InSeS (space group P2₁/c), neutral Se monovacancy, simulation box of 24 atoms by SOGGA11 -> calculated maximum bandgap in the neighbourhood of the Fermi energy 1.411 eV, calculated energy separation between the highest filled and lowest empty states 1.411 eV
Ga2B3N5 (space group Cm), neutral Ga vacancy (site 2 of 2), 30-atom cell by HSE06 -> calculated maximum bandgap in the neighbourhood of the Fermi energy 2.117 eV, calculated energy separation between the highest filled and lowest empty states 1.151 eV, net spin magnetisation per cell 3 μ_B, max. atomic spin moment m_s 0.546 μ_B
Rb₂SeBr₄ (space group I4/mmm), substitutional S on the Br site, substituted fraction x = 1/16 by HSE06 -> calculated maximum bandgap in the neighbourhood of the Fermi energy 1.447 eV, calculated energy separation between the highest filled and lowest empty states 1.447 eV, net spin magnetisation per cell 1 μ_B, max. atomic spin moment m_s 0.289 μ_B
Mn2RuC6N6 (space group P-31m) by GW (G0W0@HSE06) -> calculated maximum bandgap in the neighbourhood of the Fermi energy 5.616 eV, calculated energy separation between the highest filled and lowest empty states 5.616 eV
ZnMo2O7 (space group P21), W substituting for Mo (site 1 of 2), 12.5% W by HISS+SOC (remark: doubtful: differences from other cells or methods may come from unequal k-meshes, smearings or other settings) -> calculated maximum bandgap in the neighbourhood of the Fermi energy 6.171 eV, calculated energy separation between the highest filled and lowest empty states 6.171 eV
InGa3Al2N6 (space group C222), neutral Ga interstitial, 24-atom cell by PBEsol -> calculated maximum bandgap in the neighbourhood of the Fermi energy 0.799 eV, calculated energy separation between the highest filled and lowest empty states 0.000 eV
AgSnInSe3 (space group Cmcm), Ge substituting for Sn, 1 in 6 by DD-r2SCANH -> calculated maximum bandgap in the neighbourhood of the Fermi energy 1.241 eV, calculated energy separation between the highest filled and lowest empty states 1.241 eV
Rb₂ScInCl₆ (space group R3̄) by LDA -> calculated maximum bandgap in the neighbourhood of the Fermi energy 2.929 eV, calculated energy separation between the highest filled and lowest empty states 2.929 eV
BaMgSiS₄ (space group P2₁/m), substitutional Cs on the Ba site, substituted fraction x = 1/4 by EV93 -> calculated maximum bandgap in the neighbourhood of the Fermi energy 2.975 eV, calculated energy separation between the highest filled and lowest empty states 0.000 eV
Ti₃Ni₄Si₄ (space group C2/m) by PBE0 (remark: doubtful) -> calculated maximum bandgap in the neighbourhood of the Fermi energy 0.538 eV, calculated energy separation between the highest filled and lowest empty states 0.538 eV
VTaO₄ (space group C2/m) by LDA+U -> calculated maximum bandgap in the neighbourhood of the Fermi energy 1.394 eV, calculated energy separation between the highest filled and lowest empty states 1.394 eV
Cs2Hg3Se4 (space group C2/m), neutral Cs interstitial, 36-atom cell by B1WC -> calculated maximum bandgap in the neighbourhood of the Fermi energy 0.939 eV, net spin magnetisation per cell 1 μ_B, max. atomic spin moment m_s 0.115 μ_B; vs experimental value: undoped Cs2Hg3Se4 (Ibam): band gap 2.6 eV